| compound | space group | system | functional | remark | result |
|---|---|---|---|---|---|
| Sn2Pb2STe2Se | #6 | - | DFT (LDA) | doubtful | electron effective mass 0.20 m_0 |
| double perovskite strontium aluminum tantalate | - | pressure: 8 GPa | DFT-PBEsol | - | atomic volume 11 Å³ per atom |
| Ti2SSe2Te | P3m1 | - | hybrid DFT (HSE06) | doubtful: it includes the strain energy of another functional's geometry | ΔHf -1.2 eV/atom |
| LaSeO3H | #11 | lattice parameters set to LaSeO3F values | hybrid DFT (HSE06) | - | wavenumber of the lowest-lying optical phonon at the Brillouin zone centre (negative if imaginary) 40.50 1/cm |
| NiSn2 | Fm-3m | - | DFT-PBEsol | doubtful | average Fermi velocity 8.665 10⁵ m/s |
| SrMgSn2Al | I-4m2 | - | PET-OMAD-S (machine-learned potential) | - | wavenumber of the lowest-lying optical phonon at the Brillouin zone centre (negative if imaginary) 67.83 1/cm |
| YInAl2N4 | #82 | (001)-plane biaxial strain: +1.5% | DFT-PBEsol | - | atomic volume 13 Å³ per atom |
| CdSnSe | #156 | - | HISS | - | atomic volume 26 Å³ per atom |